Computed values

formula; symmetry; system; functional; remark; result
Si2CN4; Aea2; Zn on Si's site; r²SCAN; this charge state isn't settled; "Bader charge of the Zn atom in charge state +2 1.20 e; Bader charge of the Zn atom in charge state -4 1.22 e"
reaction CO* → C* + O* on Al/Cu-terminated η2-CuAl(001) (axes b < c < a); -; -; r2SCAN+rVV10//rev-vdW-DF2; not checked against measurements; ΔE_rxn (species adsorbed separately) -0.69 eV
cleavage of chlorine from surface-bound SiCl2N(CH3)2, with SiClN(CH3)2 and Cl both staying adsorbed, on Mo5Si3(110) terminated by silicon; -; -; optB88-vdW//rev-vdW-DF2; the same calculation in rev-vdW-DF2 missed its lab check; activation energy (Ea) relative to the adsorbed reactant state 0.50 eV
substitutional Sn at a top-layer Si site of the Si-terminated ZrSi2(021) surface; -; axis convention c < a < b; rev-vdW-DF2; this method missed its lab check on pure metals; "energy to substitute tin for silicon, with solid α-tin and solid silicon as reservoirs -0.25 eV; energy change on moving the impurity to this site from an equivalent site 5.6 Å below the surface -1.52 eV"
Si(001)/SiO2 interface, model 2; -; Si dangling bond (backed by three Si, a centre of the Pb family) near the interface, 1.2 Å into the Si from interface 2, total charge 0, reaction: Si-H + NH3 → Si-NH2 + H2; r2SCAN+rVV10 + transition-state theory with a kT/h prefactor; "one path at one site in one model; the bonds that change differ from those named; the products have a lower arrangement; not checked against measurements"; "log10 kr (s⁻¹, ZPE-corrected, T = 125 °C) 6.0; log10 kr (s⁻¹, ZPE-corrected, T = 400 °C) 9.1"
V_N–F complex near the Si3N4/polar GaN interface; -; 3.9 Å inside GaN from interface 1, Si3N4/GaN on the (0001) Ga face; HSE06; one site in one model; "total spin magnetization in charge state +1 1 Bohr magnetons; F–Ga bond length, the shortest bond of the F atom, in charge state +1 2.011 Å; IAO atomic charge of F for the defect in charge state +1 -0.42 e; largest Hirshfeld atomic magnetic moment, on Ga, in charge state +1 0.35 Bohr magnetons"
AlN(0001) surface with three F atoms per four surface Al atoms; -; Zr atom (bonded to 4 Cl, and to 2 F of the surface) of intact adsorbed ZrCl4, adsorbate coverage of 1.00 per nm²; PBEsol ΔSCF on r2SCAN+rVV10 geometries; "not checked against measurements; the slab has an unscreened polarization field; a bond of the surface opens; less sure for a transition metal in a compound"; Zr 3d5/2 chemical shift referenced to the zirconium atom bonded to 4 Cl in the free ZrCl4 molecule -0.20 eV
migration of the O atom deeper into W at its (100) surface; -; 1.2 × 10¹⁴ O atoms/cm², migration from the most favorable site no deeper than 2.15 Å to the most favorable one 2.15–4.3 Å deep; RPBE + harmonic transition-state theory on rescaled rev-vdW-DF2 geometries and vibrations; the same calculation in rev-vdW-DF2 missed its lab check; "log₁₀ k (T = 200 °C, k in s⁻¹) 7.3; log₁₀ k (T = 300 °C, k in s⁻¹) 8.2; log₁₀ k (T = 400 °C, k in s⁻¹) 8.8"
amorphous In-Ga oxide (In:Ga = 1:5); -; O atom (bonded to 1 In and 2 Ga at 1.81 to 2.20 Å), defect-free, quenched sample 8; r²SCAN; "such values missed their lab check; a learned potential made the glass"; "¹⁷O quadrupolar coupling constant C_Q 5.00 MHz; EFG tensor asymmetry 0.72"
thermal ALD of Ti5Si3 on Si/Ti-terminated Ti5Si3(0001) from TiCpCl3, then SiCl4, then H2; -; doses: 10 Pa for 2 s then 100 Pa for 10 s then 100 Pa for 10 s, with 5 s purges; a mean-field microkinetic model on optB88-vdW//rev-vdW-DF2 (worse than guessing on published processes); "this model missed its lab check; the model has no sink for the precursor's carbon, so any that stays limits growth; some by-products' volatility is assumed; etching, with solid TiC favoured; that may be false, as this functional puts deposition too far uphill; the amount may depend on the film's assumed reach"; "net GPC (Si, 400 °C) -5.0 atoms/nm²; net GPC (Ti, 400 °C) -8.4 atoms/nm²"
wurtzite GaN; P63mc; interstitial Al, charge +1, no free-carrier scattering, averaged over directions; HSE06 (partly with r2SCAN force constants) + T-matrix and Boltzmann transport; "the same calculation in r2SCAN missed its lab check on dopants that give free carriers; the defect's scattering is probably a little low; rough, as an atom is too loosely held to be harmonic"; "κ_lat(300 K) at a defect concentration of 1×10¹⁷ cm⁻³ 237 W/(m K); kL (300 K, defect conc. 1e18 cm⁻³) 228 W/(m K); kL (300 K, defect conc. 1e19 cm⁻³) 185 W/(m K); lattice thermal conductivity (LTC) with 1 × 10^20 defects/cm^3 at T = 300 K 86.7 W/(m K); phononic thermal conductivity at 300 K with 1 × 10²¹ defects per cubic centimetre 27.9 W/(m K)"
interstitial O near the interface of SiO2 on 4H-SiC(11-20); -; 0.0 Å into the amorphous SiO2 from interface 1, bonded to 3 Si at charge +2, bonded to 2 Si at charge -2; HSE06; one site in one model; "total spin magnetization in charge state 0 0.00 Bohr magnetons; O–C bond length, the shortest bond of the O atom, in charge state 0 1.426 Å; IAO atomic charge of O for the defect in charge state 0 -0.67 e"
low-density a-InGaZnO4 (ρ = 5.24 g/cm³); -; "In atom (neighbours O at 2.00, 2.06, 2.07 and 2.14 Å; nearest metal Zn at 3.34 Å; 2.29 Å from the defect) at an O vacancy (charge +2; the missing O was bonded to 1 In, 1 Ga and 1 Zn; nearest metals Zn at 1.8 Å, In at 2.3 Å, Ga at 2.5 Å, Ga at 3.5 Å and In at 4.0 Å)"; LAK ΔSCF on r2SCAN geometries; "not checked against measurements; a learned potential made the glass; includes a lasting rearrangement of the glass; without the cell's charged background, about 0.2 eV higher per unit of positive charge"; In 3d binding energy relative to the average for indium in the defect-free film 0.35 eV
second transition state in the aqueous cleavage of the Si-O bond of Si(OH)2-O in the ring Si(OH)2O(SiH2O) (a cluster model of strained SiO2) by H2F3⁻; -; "3 further explicit waters, etchant at 1 mol/L, associative path; at this point: Si-O breaks and H transfer"; B3LYP-D4/C-PCM; -; "distance between the central Si and the leaving O 2.006 Å; imaginary frequency (absolute value) 391 cm⁻¹"
elemental ruthenium (Ru); P63/mmc; K_Ru; PBEsol on r2SCAN geometries; not checked against measurements; E_sol(K) vs. bulk K 6.63 eV
amorphous indium gallium oxide with an atomic In:Ga ratio of 2:1; -; "In atom (bonded to 5 O; to 6 O without the defect; 3.95 Å from the defect) at an O vacancy holding one H (charge +1; as H on metal; the missing O was bonded to 4 In; nearest metals In at 2.2 Å, In at 2.2 Å, In at 2.5 Å, In at 2.6 Å and Ga at 3.6 Å)"; LAK on r2SCAN geometries; "such values missed their lab check, which had only other elements; a learned potential made the glass"; ¹¹⁵In quadrupole coupling C_Q (eQV_zz/h) -170 MHz